DFT results

Formula, Space group, Method, Local magnetic moment on La [μ_B]
Ag3Y2La, No. 123, r²SCAN, 0.09